MgZnO2 (Pmc21) with Ga on 3.12% of the Mg sites (6.6×10²⁰ cm⁻³), ordered alloy, periodic array of neutral dopants, at the undoped r2SCAN lattice, site symmetry m; DFT-r2SCAN (remark: not checked against measurements); mean nearest-neighbor distance of Ga: 1.878 Å; shortest nearest-neighbor distance of Ga: 1.874 Å; longest nearest-neighbor distance of Ga: 1.884 Å; displacement of Ga from the lattice site: 0.01 Å; mean nearest-neighbor distance of the replaced atom in the undoped host: 1.964 Å